DFT results

Ti_Ru defect 0.7 Å below the Ru(101̄0) surface by rev-vdW-DF2 -> Δz of Ti from the topmost clean-surface atoms (positive outward) -0.65 Å, displacement Δr of Ti from its nominal lattice site 0.04 Å, Ti–Ru NN distance 2.64 Å, Bader effective charge of Ti 1.23 e, largest shift in a host atom's position 0.06 Å
Ti in place of one Nb atom in the top plane of the Nb(110) surface by rev-vdW-DF2 -> Δz of Ti from the topmost clean-surface atoms (positive outward) -0.03 Å, displacement Δr of Ti from its nominal lattice site 0.03 Å, Ti–Nb NN distance 2.76 Å, Bader effective charge of Ti 0.61 e, largest shift in a host atom's position 0.05 Å
single Ti-for-Ta substitution 3.3 Å under the terminating Si plane of TaSi₂(101̄2) by rev-vdW-DF2 -> Δz of Ti from the topmost clean-surface atoms (positive outward) -3.31 Å, displacement Δr of Ti from its nominal lattice site 0.01 Å, Ti–Si NN distance 2.57 Å, Bader effective charge of Ti 1.13 e, largest shift in a host atom's position 0.06 Å
Ti in place of one Si atom 4.2 Å below the Ru/Si-terminated CsCl-type RuSi(110) surface by rev-vdW-DF2 -> Δz of Ti from the topmost clean-surface atoms (positive outward) -4.18 Å, displacement Δr of Ti from its nominal lattice site 0.03 Å, Ti–Ru NN distance 2.53 Å, Ti–Si NN distance 2.90 Å, Bader effective charge of Ti 1.32 e, largest shift in a host atom's position 0.08 Å
single substitutional Ti impurity in the surface plane of Rh(110) by rev-vdW-DF2 -> Δz of Ti from the topmost clean-surface atoms (positive outward) -0.03 Å, displacement Δr of Ti from its nominal lattice site 0.03 Å, Ti–Rh NN distance 2.52 Å, Bader effective charge of Ti 1.29 e, largest shift in a host atom's position 0.05 Å
single substitutional Ti impurity in the surface plane of Pt(111) by rev-vdW-DF2 -> Δz of Ti from the topmost clean-surface atoms (positive outward) -0.13 Å, displacement Δr of Ti from its nominal lattice site 0.13 Å, Ti–Pt NN distance 2.64 Å, Bader effective charge of Ti 1.52 e, largest shift in a host atom's position 0.07 Å
one titanium atom incorporated in delta-phase Ni₂Si at the silicon lattice site 0.6 Å below the (100) surface terminated by nickel, lattice parameters b < a < c by rev-vdW-DF2 -> Δz of Ti from the topmost clean-surface atoms (positive outward) -1.04 Å, displacement Δr of Ti from its nominal lattice site 0.44 Å, Ti–Ni NN distance 2.37 Å, Bader effective charge of Ti 1.20 e, largest shift in a host atom's position 0.16 Å
single Ti-for-Mo substitution 1.5 Å under the terminating Si plane of Mo₃Si(110) by rev-vdW-DF2 -> Δz of Ti from the topmost clean-surface atoms (positive outward) -1.49 Å, displacement Δr of Ti from its nominal lattice site 0.04 Å, Ti–Mo NN distance 2.43 Å, Ti–Si NN distance 2.64 Å, Bader effective charge of Ti 1.04 e, largest shift in a host atom's position 0.03 Å
Al-terminated Al₃Ta(110) slab with Ti substituted at one Al site 1.1 Å below the surface by rev-vdW-DF2 -> Δz of Ti from the topmost clean-surface atoms (positive outward) -1.23 Å, displacement Δr of Ti from its nominal lattice site 0.18 Å, Ti–Al NN distance 2.77 Å, Ti–Ta NN distance 2.79 Å, Bader effective charge of Ti 0.87 e, largest shift in a host atom's position 0.09 Å
Ti_Mo defect 1.7 Å beneath the Si-terminated hexagonal MoSi₂(101̄1) surface by rev-vdW-DF2 -> Δz of Ti from the topmost clean-surface atoms (positive outward) -1.53 Å, displacement Δr of Ti from its nominal lattice site 0.14 Å, Ti–Si NN distance 2.57 Å, Bader effective charge of Ti 1.14 e, largest shift in a host atom's position 0.11 Å
substitutional Ti on the Si site 5.1 Å beneath the Si/Ti-terminated (0001) surface of Ti₅Si₃ by rev-vdW-DF2 -> Δz of Ti from the topmost clean-surface atoms (positive outward) -5.09 Å, displacement Δr of Ti from its nominal lattice site 0.14 Å, Ti-to-nearest-Ti distance 2.62 Å, Ti–Si NN distance 2.80 Å, Bader effective charge of Ti -0.25 e, largest shift in a host atom's position 0.18 Å
one titanium atom incorporated on the ruthenium sublattice of RuAl at 4.2 Å below the Al/Ru-terminated (110) face by rev-vdW-DF2 -> Δz of Ti from the topmost clean-surface atoms (positive outward) -4.05 Å, displacement Δr of Ti from its nominal lattice site 0.17 Å, Ti–Ru NN distance 2.69 Å, Ti–Al NN distance 2.69 Å, Bader effective charge of Ti 1.09 e, largest shift in a host atom's position 0.25 Å
single Ti-for-Si substitution 5.4 Å under the terminating Sc plane of ScSi(010), axes c < a < b by rev-vdW-DF2 (remark: run without spin, though it may be magnetic) -> Δz of Ti from the topmost clean-surface atoms (positive outward) -5.26 Å, displacement Δr of Ti from its nominal lattice site 0.13 Å, Ti–Si NN distance 2.51 Å, Ti–Sc NN distance 2.81 Å, Bader effective charge of Ti -0.25 e, largest shift in a host atom's position 0.18 Å
single substitutional Ti impurity in the surface plane of W(110) by rev-vdW-DF2 -> Δz of Ti from the topmost clean-surface atoms (positive outward) 0.11 Å, displacement Δr of Ti from its nominal lattice site 0.11 Å, Ti–W NN distance 2.78 Å, Bader effective charge of Ti 1.01 e, largest shift in a host atom's position 0.04 Å
Ti in place of one Rh atom 2.3 Å below the Al/Rh-terminated RhAl(110) surface by rev-vdW-DF2 -> Δz of Ti from the topmost clean-surface atoms (positive outward) -1.83 Å, displacement Δr of Ti from its nominal lattice site 0.43 Å, Ti–Rh NN distance 2.49 Å, Ti–Al NN distance 2.71 Å, Bader effective charge of Ti 1.09 e, largest shift in a host atom's position 0.42 Å
Ti in place of one Nb atom 4.1 Å below the Si-terminated NbSi2(10-12) surface by rev-vdW-DF2 -> Δz of Ti from the topmost clean-surface atoms (positive outward) -4.15 Å, displacement Δr of Ti from its nominal lattice site 0.01 Å, Ti–Si NN distance 2.59 Å, Bader effective charge of Ti 1.13 e, largest shift in a host atom's position 0.05 Å
single Ti-for-Ir substitution 0.6 Å under the terminating Si plane of IrSi(011), lattice parameters b < a < c by rev-vdW-DF2 -> Δz of Ti from the topmost clean-surface atoms (positive outward) -0.15 Å, displacement Δr of Ti from its nominal lattice site 0.48 Å, Ti–Si NN distance 2.52 Å, Ti–Ir NN distance 2.59 Å, Bader effective charge of Ti 1.26 e, largest shift in a host atom's position 0.25 Å
substitutional Ti at a lattice site 2.0 Å below the ferromagnetic Ni(111) surface by rev-vdW-DF2 -> Δz of Ti from the topmost clean-surface atoms (positive outward) -1.90 Å, displacement Δr of Ti from its nominal lattice site 0.09 Å, Ti–Ni NN distance 2.45 Å, Bader effective charge of Ti 1.28 e, change in the slab's magnetic moment -4.0 μB, largest shift in a host atom's position 0.09 Å
substitutional Ti at a lattice site 4.0 Å below the stepped Mo(321) surface by rev-vdW-DF2 -> Δz of Ti from the topmost clean-surface atoms (positive outward) -4.01 Å, displacement Δr of Ti from its nominal lattice site 0.01 Å, Ti–Mo NN distance 2.72 Å, Bader effective charge of Ti 1.04 e, largest shift in a host atom's position 0.03 Å
Ti in place of one Ir atom 4.4 Å below the Ir(111) surface by rev-vdW-DF2 -> Δz of Ti from the topmost clean-surface atoms (positive outward) -4.40 Å, displacement Δr of Ti from its nominal lattice site 0.00 Å, Ti–Ir NN distance 2.69 Å, Bader effective charge of Ti 1.44 e, largest shift in a host atom's position 0.04 Å
one Ti-for-Al substitution 2.3 Å deep in θ-CuAl₂(001) with Al termination by rev-vdW-DF2 -> Δz of Ti from the topmost clean-surface atoms (positive outward) -2.22 Å, displacement Δr of Ti from its nominal lattice site 0.08 Å, Ti–Cu NN distance 2.63 Å, Ti–Al NN distance 2.76 Å, Bader effective charge of Ti 1.04 e, largest shift in a host atom's position 0.23 Å